First-principles data

At the DFT code (r²SCAN) level, GaAs doped with zinc (10^20.52 cm⁻³) and sulfur (10^17.3 cm⁻³) at a growth temperature of 1000 °C and an anion share of 0.75 shows a log10 of the hole concentration in cm⁻³ of 20.52, a log10 of the compensating charge density in cm⁻³ of 17.51, a log10 of the solid solubility limit in atoms/cm³ of 20.79 and a solute supersaturation Δμ of -0.199 eV.
According to VASP (PBEsol), sodium-doped SnO with a dopant concentration of 10^20.1 cm⁻³, annealed at 275 °C after growth at 400 °C, an anion share of 1 and a hydrogen partial pressure of 10^−2.5 bar (remark: hydrogen from H2 or its compound with the anion, whichever gives it the lower chemical potential) has a log10 of the hole concentration in cm⁻³ of 20.12, a log10 of the compensating charge density in cm⁻³ of 14.11 and a solute supersaturation Δμ of 0.304 eV.
At the HSE (25% exact exchange in Si, 33% in Ge) defect energies in mass action level, 10^20.63 cm⁻³ Ga-doped germanium grown at a temperature of 700 °C shows a log10 of the hole concentration in cm⁻³ of 20.63 and a log10 of the solid solubility limit in atoms/cm³ of 20.56.
At the VASP (PBEsol) level, 4H-SiC, doped with 10^19.5 cm⁻³ Al, grown at 1800 °C with anion share 0.8 shows a log10 of the hole concentration in cm⁻³ of 18.75, a log10 of the compensating charge density in cm⁻³ of 14.53 and a solute supersaturation Δμ of -0.656 eV.
At the DFT code (r²SCAN) level, GaSb, doped with 10^20.05 cm⁻³ Cd, grown at 700 °C with anion share 0.9 shows a log10 of the hole concentration in cm⁻³ of 20.05, an acceptor ionisation energy of 0.0120 eV, a log10 of the solid solubility limit in atoms/cm³ of 20.32 and a solute supersaturation Δμ of -0.155 eV.
At the VASP (PBEsol) level, nitrogen-doped ZnSe with a dopant concentration of 10^19.4 cm⁻³, grown at 300 °C with anion share 0.31 and a hydrogen partial pressure of 10^0 bar shows a log10 of the hole concentration in cm⁻³ of 15.30 and a solute supersaturation Δμ of 0.334 eV.
At the DFT code (r²SCAN) level, 10^19.5 cm⁻³ Ga-doped silicon grown at a temperature of 800 °C shows a log10 of the hole concentration in cm⁻³ of 19.50 and a solute supersaturation Δμ of -0.161 eV.
At the DFT code (r²SCAN) level, WS2, doped with 10^20.6 cm⁻³ Nb, grown at 1000 °C with anion share 0.75 and 10^−3.5 bar of hydrogen, annealed at 425 °C (remark: hydrogen from H2 or its compound with the anion, whichever gives it the lower chemical potential) shows a log10 of the hole concentration in cm⁻³ of 20.60 and a solute supersaturation Δμ of -0.130 eV.
According to VASP (PBEsol with hybrid band edges), MoSe2, doped with 10^18 cm⁻³ Nb, grown at 1100 °C with anion share 0.7 has a log10 of the hole concentration in cm⁻³ of 17.32, an acceptor ionisation energy of 0.147 eV, a log10 of the solid solubility limit in atoms/cm³ of 20.77 and a solute supersaturation Δμ of -1.34 eV.
At the VASP (PBEsol) level, GaAs doped with beryllium (10^15.5 cm⁻³) and oxygen (10^17.5 cm⁻³) at a growth temperature of 600 °C and an anion share of 0.8 shows a log10 of the hole concentration in cm⁻³ of 16.41, a log10 of the compensating charge density in cm⁻³ of 15.13 and a solute supersaturation Δμ of 1.13 eV.
At the VASP (PBEsol with hybrid band edges) level, WSe2:Ta ([Ta] = 10^19.7 cm⁻³, growth temperature 600 °C, anion share 0.3) shows a log10 of the hole concentration in cm⁻³ of 18.72, an acceptor ionisation energy of 0.158 eV, a log10 of the solid solubility limit in atoms/cm³ of 20.40 and a solute supersaturation Δμ of -0.324 eV.
According to our DFT code (r²SCAN), GaAs with 40% AlAs, doped with 10^19 cm⁻³ Be, grown at 650 °C with anion share 0.7 has a log10 of the hole concentration in cm⁻³ of 19.00, an acceptor ionisation energy of 0.0352 eV and a solute supersaturation Δμ of -0.427 eV.